compound	symmetry	method	result
Pt1 Ru5 Ta6	#71	DFT-r2SCAN	interband ε2 (3 eV) 25; interband ε2 (5 eV) 13
N1 P2 S3 Y6	#12	DFT-r2SCAN	interband ε2 (3 eV) 3.8; interband ε2 (5 eV) 6.6
Pd5PtZn6	Immm	DFT-r2SCAN	interband ε2 (0.5 eV) 58; interband ε2 (0.75 eV) 21; interband ε2 (1 eV) 13; interband ε2 (1.25 eV) 9.8; interband ε2 (1.5 eV) 8.8; interband ε2 (2 eV) 8.6
Al5 Ni2 V1	#139	DFT-r2SCAN	interband ε2 (0.5 eV) 31; interband ε2 (0.75 eV) 26; interband ε2 (1 eV) 22; interband ε2 (1.25 eV) 23; interband ε2 (1.5 eV) 23; interband ε2 (2 eV) 26